Computed values

amorphous InGaZnO₄ quenched at 3 K/ps, Ga atom (with a share of the trapped electrons; neighbours O at 1.86, 1.91 and 1.93 Å; nearest metal Zn at 2.54 Å; 1.45 Å from the defect) at an O vacancy (charge 0; the missing O was bonded to 1 In, 1 Ga and 2 Zn; nearest metals Ga at 1.5 Å, Zn at 1.5 Å, In at 2.2 Å, Zn at 2.5 Å and Zn at 3.6 Å) by r2SCAN ΔSCF (remark: not checked against measurements; a learned potential made the glass) => core-electron binding energy shift ΔCEBE of Ga 2p from the Ga mean in the defect-free film -0.48 eV